{"compound": "Ge₃N₈Si₃", "space_group": "#44", "system": "neutral N vacancy defect (site 4 of 4), 28-atom cell", "method": "vdW-DF-C09", "computed max. energy gap near E_F [eV]": 0.752, "computed occupied-unoccupied gap [eV]": 0.000}
{"compound": "BiSbTe3", "space_group": "P2/m", "system": "sheet, 1 layer", "method": "PBE+D3(BJ)", "cleavage energy [J/m2]": 0.44}
{"compound": "cubic SrSnO3", "space_group": "Pm-3m", "system": "Bi substituting for Sn, 1 in 8", "method": "PBE+D3(BJ)", "remark": "doubtful", "net μ_spin per cell [μB]": 0.407, "maximum local spin moment [μB]": 0.076}
{"compound": "rock-salt ClCs(110)", "space_group": "#225", "system": "12.2 Å film", "method": "PBEsol", "mean nearest-neighbor separation [Å]": 3.360, "film thickness measured between the outermost atomic centers [Å]": 9.541, "minimum interatomic distance [Å]": 3.338}
{"compound": "GaIn₂N₆Sc₃(010)", "space_group": "#12", "system": "14.4 Å film", "method": "HSE06", "computed direct gap E_g,dir [eV]": 1.679}
{"compound": "GaInS₃(101̄0)", "space_group": "#155", "system": "7.4 Å film", "method": "PBEsol", "mean nearest-neighbor separation [Å]": 2.352, "film thickness measured between the outermost atomic centers [Å]": 7.396, "minimum interatomic distance [Å]": 2.244}
{"compound": "HfS₄Se₂Sn₂", "space_group": "#8", "method": "PBE+D3(BJ)", "lattice parameter a [Å]": 13.58, "unit-cell edge length b [Å]": 3.691, "c-axis length [Å]": 8.658, "ρ [g/cc]": 5.523, "mean nearest-neighbor separation [Å]": 2.594, "cell angle beta (conventional cell) [degrees]": 103.5}
{"compound": "GeHfSiTi", "space_group": "#6", "system": "substitutional As impurity at the Ge site (9-fold site), 25% As", "method": "SCAN", "density of states within about 0.4 eV of the Fermi energy [states/eV per atom]": 0.357}